* 3C-CSi in #216, Fe$_\text{Si}$, q = +1, S = 1/2, n$_{def}$ = 1 × 10²⁰ cm⁻³, no scattering by free electrons or holes: r²SCAN + T-matrix and Boltzmann transport (remark: this method missed its lab check on dopants that give free carriers; the defect's scattering is probably a little low; leaves out scattering by the defect's spin or reorientation; may not be converged in the phonon mesh) κ$_{ph}$ at T = 200 K 424 W/(m K), κ$_{ph}$ at T = 400 K 206 W/(m K), κ$_{ph}$ at T = 600 K 141 W/(m K)
* C in #227, N$_\text{i}$, charge-neutral paramagnetic centers with 1 unpaired electron, N$_{def}$ = 1×10^20 cm^-3: HSE06 (partly with r²SCAN force constants) + T-matrix and Boltzmann transport (remark: the same calculation in r2SCAN missed its lab check; leaves out scattering by the defect's spin or reorientation; from a small supercell, whose images affect the defect strongly) κ$_{ph}$ at T = 200 K 2040 W/(m K), κ$_{ph}$ at T = 400 K 707 W/(m K), κ$_{ph}$ at T = 600 K 546 W/(m K)